Computed values

crystal; space group; system; method; remark; result
zinc-blende SiGe; -; Mn-for-Si substitution, ordered-alloy cell, N↑ − N↓ equivalent to 3 μB with defect charge 0 and 4 μB with defect charge -1; DD-r2SCAN; may be a broken-symmetry spin state; "ΔQ in the one-dimensional configuration coordinate diagram (0/-1) 1.81 amu^½ Å; peak atomic displacement for the 0/-1 charge-state pair 0.07 Å"
Si3N4; P63/m, #176; β-Si3N4 structure, uniaxial strain perpendicular to (10-10), in-plane lattice parameters fixed; r2SCAN; not checked against measurements; "uniaxial-strain ideal strength σ_ideal at the first Cauchy stress maximum 57.1 GPa; engineering tensile strain at peak stress 19.5 %; ideal strength σ_max normalised to the longitudinal elastic modulus 0.130"
non-crystalline SiO2 with 4.1 surface OH groups per square nanometer; -; tris(tert-butoxy)(hydroxy)silane adsorbed, 10 Pa gas pressure, 1.45 nm² cell; transition-state theory on optB88-vdW//r2SCAN+rVV10; "not checked against measurements; one patch of a glass that a learned potential made; the slab has a lower form"; common logarithm of the fraction of sites occupied by the intact molecule at equilibrium at 250 °C, disregarding reactions 0.0
zinc-blende SiC; -; Ti interstitial defect, in the most stable geometry along its diffusion pathway; r2SCAN; not checked against measurements; elastic dipole P at charge +4, Fermi level at the valence band maximum, with P_ij = P δ_ij (positive for expansion of the host) 24.4 eV
gaseous ScMe2; -; name: dimethylscandium; ωB97M-V//ωB97X-D3(BJ); -; "contribution of scandium 4s atomic orbitals to the molecular orbital that loses an electron on vertical ionization 49 %; contribution of scandium 3d atomic orbitals to the molecular orbital that loses an electron on vertical ionization 35 %; hole-orbital weight outside the occupied free-atom shells (vertical ionization) 15 %; RMS radius of the vertically ionized orbital 1.8 Å"
monoclinic ZrO2; P21/c; Te on O's site, on the O site with 3 Zr neighbours at a mean 2.09 Å, net spin 0 μB at charge +8 and 1 μB at charge +7; HISS; "it has rearranged away from the named sites; one charge is never the lowest (negative U); an unsure charge correction; the host also self-traps holes; such values missed their lab check"; E_abs for hole photoemission to the valence band from q = +8 (vertical) 4.92 eV
GaN; P63mc, #186; hexagonal wurtzite, uniaxial [0001] tension superimposed on a constant hydrostatic tensile preload of 2 GPa, other stresses relaxed, stress and strain zeroed after preloading; HSE06 on r2SCAN geometries; not checked against measurements; ideal tensile strength (ITS) estimate at the critical strain from r2SCAN 32.4 GPa
TaN(10-11) surface reaction CH3CC* → CH2CC* + H* (ε phase, N-terminated slab); -; -; rev-vdW-DF2; this method missed its lab check; transition-state energy relative to the adsorbed reactant 0.56 eV
the gas-phase dissociative electron attachment e⁻ + FeOBr → FeBr + O⁻; -; -; ωB97M-V//ωB97X-D3(BJ); "not checked against measurements; unsure, as CCSD(T) disagrees; a ground state's spin is unsure"; thermochemical reaction threshold ΔE(0 K) 2.99 eV
gas-phase reaction ZnCl(NEt2) → ZnCl(NHEt) + C2H4; -; -; PBE0-D3(BJ); -; "magnitude of the imaginary vibrational frequency at the first-order saddle point 1084 cm⁻¹; transition-state C-H bond length (bond being broken) 1.703 Å; transition-state N-C bond length (bond being broken) 1.550 Å; N-H distance of the forming bond at the TS 1.149 Å"
HfO2; P42/nmc; B on O's site; r2SCAN with HSE06 band edges; -; "most positive stable charge 5 e; q_min (lowest stable charge state) -3 e"
clean NiO(100) slab; -; "etch step *Ni + *OH + HCl(g) → *Ni-Cl + H2O(g) (HCl turning OH into H2O; once the site has reacted with 1 HCl), 1.38 nm² surface cell"; ωB97M-V//r2SCAN+rVV10; "not checked against measurements; a barrierless path may exist; no Hubbard U"; "barrier height measured from the adsorbed state 0.93 eV; ΔE_TS (relative to the separated reactants) 0.37 eV; reverse barrier from the adsorbed products 0.08 eV"